First-principles data

When the point defect Ba_Sr (site 1 of 2) in Sr2CrN3 (space group P-1, triclinic) (substituted fraction x = 1/12) is calculated with r2SCAN+rVV10, the substitution energy is 0.41 eV.